First-principles data

Cl2 on a Ge(100)-(2×1) slab whose dimer atoms each carry one H, coverage 0.78 per nm², reacted: split into 2 × Cl (on Ge), 1 Cl-Cl bond opened by HSE06-D3//r²SCAN+rVV10 (remark: not checked against measurements; other products may be lower) -> energy of reactive adsorption from the gas phase, negative for exothermic adsorption -3.16 eV
InMe3 adsorbed on bare Cu(111), coverage 1.14 per nm², reacted: split into InCH3 (on Cu) and 2 × CH3 (on Cu), 2 In-C bonds opened by vdW-DF2 (remark: the same calculation in r2SCAN+rVV10 missed its lab check; other products may be lower) -> energy of reactive adsorption from the gas phase, negative for exothermic adsorption -0.50 eV
atomic H adsorbed on α-cristobalite SiO2(101) with 4.9 OCH3 per nm², coverage 0.61 per nm², reacted: CH4 (with CH3 from the surface, unbound) by rev-vdW-DF2//r²SCAN+rVV10 (remark: not checked against measurements; other products may be lower) -> energy of reactive adsorption from the gas phase, negative for exothermic adsorption -1.69 eV
OH on a Si(100)-(2×1) slab whose dimer atoms each carry one Cl, coverage 0.85 per nm², reacted: its O on 2 Si, inserted into a surface bond, and in the surface 1 Si-Si bond opened by HSE06-D3//r²SCAN+rVV10 (remark: not checked against measurements; electrons probably enter the slab's conduction band, so it's sensitive to the cell and method; other products may be lower) -> energy of reactive adsorption from the gas phase, negative for exothermic adsorption -2.67 eV
BH3 on p(2×2)-O/Ir(111), 0.25 ML O in fcc hollows, coverage 0.98 per nm², reacted: split into B (on Ir and O), 2 × H (on Ir) and OH (with O from the surface, unbound), 3 B-H bonds opened by RPBE (remark: not checked against measurements; counts from the monomer, though the vapour can be largely dimers; other products may be lower) -> energy of reactive adsorption from the gas phase, negative for exothermic adsorption -4.05 eV
ethanethiol (EtSH) on the bare (110) facet of RuAl, coverage 1.00 per nm², reacted: split into C2H5S (on Ru) and H (on Ru), 1 S-H bond opened by vdW-DF2 (remark: the same calculation in r2SCAN+rVV10 missed its lab check; other products may be lower) -> energy of reactive adsorption from the gas phase, negative for exothermic adsorption -1.90 eV
SiH3(NMe2)/Ta(110) adsorption system with no coadsorbates, coverage 0.81 per nm², reacted: split into SiC2H6N (on Ta) and 3 × H (on Ta), 2 Si-H and 1 C-H bonds opened by r²SCAN+rVV10 (remark: this method missed its lab check; other products may be lower) -> energy of reactive adsorption from the gas phase, negative for exothermic adsorption -5.61 eV
HCl on clean tetragonal SrTiO3(001) with an outermost SrO layer, coverage 0.83 per nm², reacted: split into Cl (on Sr) and H (on O), 1 Cl-H bond opened by rev-vdW-DF2//r²SCAN+rVV10 (remark: not checked against measurements; the real surface's reconstruction is left out; other products may be lower) -> energy of reactive adsorption from the gas phase, negative for exothermic adsorption -2.48 eV